Computed values

At the DFT-r2SCAN level, Lu5Si3 on AlN(000-1) shows an interface energy of 1.56 J/m².

At the r2SCAN+rVV10 with HSE06 band edges level, the LaBr3(10-10)/AlP(111)A heterojunction shows a valence offset (film less substrate) of -1.51 eV and a conduction offset (film less substrate) of 0.63 eV.

At the r2SCAN+rVV10 with HSE06 band edges level, the ZnSe(110)/ilmenite-type CaSnO3(10-14) heterojunction shows a valence offset (film less substrate) of 2.19 eV and a conduction offset (film less substrate) of -0.27 eV.

According to DFT-r2SCAN, ZrO2 covered by crystalline NbVC2, interfacial oxygen 7 nm⁻² (remark: a learned potential made the glass) has a work function of the parted electrode of 5.659 eV.

At the r2SCAN+rVV10 level, CdTe(110) with a hexagonal CdS(11-20) overlayer shows a work of separation of 0.22 J/m², a shortest distance across of 2.61 Å and an interface dipole of 0.12 eV.

At the r2SCAN+rVV10 level, a Mo(110) coating on Si-terminated La2SiO5(010) (remark: this method failed a lab check: a work of adhesion's change between two substrates) shows a work of separation of 1.35 J/m², a work of adhesion (at most twice the metal's surface energy) of 1.35 J/m² and a contact angle of 127 degrees.

At the r2SCAN+rVV10 level, BaHfN2(001) with a Rh(100) overlayer shows a shortest distance across of 1.96 Å and an interface dipole of 3.58 eV.

At the r2SCAN+rVV10 with HSE06 band edges level, PdHg(111) on B6P(10-11) (remark: this method failed a lab check: a barrier's change between two metals on one substrate) shows an electron barrier of 1.63 eV and a hole barrier of 1.57 eV.

At the r2SCAN with HSE06 band edges level, Zr5Ge3 on Ge(001) shows an electron barrier of 0.56 eV and a hole barrier of 0.10 eV.

At the DFT-r2SCAN level, Sc3Si5 on 6H-SiC(000-1) shows an interface energy of 1.32 J/m².

According to r2SCAN+rVV10 with HSE06 band edges, ScNi2(100) on Mg2SiO4(010) (remark: this method failed a lab check: a barrier's change between two metals on one substrate) has an electron barrier of 2.12 eV and a hole barrier of 4.66 eV.

At the r2SCAN with HSE06 band edges level, CuS on β-Ga2O3(100) (remark: this method failed its lab check) shows an electron barrier of 1.07 eV and a hole barrier of 3.12 eV.

According to r2SCAN with HSE06 band edges, Al2O3 covered by InPt (remark: a learned potential made the glass; doubtful) has a hole barrier of 4.107 eV.

According to r2SCAN with HSE06 band edges, ZrO2 covered by Al3Co (remark: a learned potential made the glass; doubtful) has a hole barrier of 4.264 eV.

At the r2SCAN+rVV10 with HSE06 band edges level, the GaSe(0001) (P6_3/mmc)/In2Se3(10-10) heterojunction shows a valence offset (film less substrate) of 0.78 eV and a conduction offset (film less substrate) of 0.70 eV.

According to DFT-r2SCAN, Pt2Si on GaSb(110) has an interface energy of 0.58 J/m².

At the DFT-r2SCAN level, HfSi on Si(111), with segregated Se shows an interface energy of 0.85 J/m².

According to r2SCAN+rVV10, Pca21 HfO2(210) on Fm-3m Pt(111) (remark: this method missed its lab check) has an electronic permittivity of the film along the normal of 4.70.

According to DFT-r2SCAN, PdBi2 on diamond(100) has an interface energy of 4.39 J/m².

At the a dielectric-dependent hybrid + spin-orbit coupling level, SrZr0.5Hf0.5O3/PbHfO3 on SrZr0.5Hf0.5O3(001) (remark: this method failed a lab check: barrier for electrons) shows an electron barrier from the first layer into the second of -1.309 eV.

According to DFT-r2SCAN, Pt2Si on CdTe(110) has an interface energy of 1.05 J/m².

At the r2SCAN with HSE06 band edges level, largely disordered IrZr on amorphous HfO2 with 2 O/nm² between them (remark: a learned potential made the glass; doubtful) shows a hole barrier of 4.116 eV.

At the DFT-r2SCAN level, MoB on 3C-SiC(100) shows an interface energy of 1.36 J/m².

At the r2SCAN+rVV10 level, GaSb(110) with a Dy(0001) overlayer shows a shortest distance across of 2.84 Å and an interface dipole of -0.87 eV.

According to r2SCAN+rVV10 with HSE06 band edges, the CrN(100)/KHoS2(10-14) heterojunction (remark: 4f levels left out) has a valence offset (film less substrate) of 0.97 eV and a conduction offset (film less substrate) of -0.60 eV.

According to HSE06 + spin-orbit coupling, the Hg0.3125Zn0.5Cd0.1875S0.875Te0.125/AlAs0.6875P0.1875Sb0.125 heterojunction, (110) orientation, at the in-plane lattice constant of GaAs (remark: this method failed a lab check: barrier for electrons) has an electron barrier from the first layer into the second of 0.809 eV.

According to r2SCAN+rVV10 with HSE06 band edges, the Cu2GeSe3(010)/AlSb(110) heterojunction has a valence offset (film less substrate) of 0.29 eV and a conduction offset (film less substrate) of -0.78 eV.

According to r2SCAN+rVV10, CaCO3(10-14) with a CrB(021) overlayer has a shortest distance across of 1.50 Å and an interface dipole of 1.44 eV.

At the r2SCAN+rVV10 level, Cr2O3(01-12) with a NiGe(001) overlayer (remark: this method failed a lab check: work of separation) shows a work of separation of 1.11 J/m².

According to r2SCAN+rVV10, ZrCoBi(110) with a cubic HfO2(110) overlayer has a work of separation of 1.73 J/m², a shortest distance across of 1.96 Å and an interface dipole of -1.49 eV.

At the dielectric-dependent PBE0 level, a Ca0.9Pr0.1O1.05/GaN gate stack (remark: a learned potential made the glass; 4f levels left out) shows a calculated insulator gap of 4.782 eV.

At the r2SCAN+rVV10 with HSE06 band edges level, RuAl(110) on tetragonal BaTiO3(100) (remark: this method failed a lab check: a barrier's change between two metals on one substrate) shows an electron barrier of 0.50 eV and a hole barrier of 2.78 eV.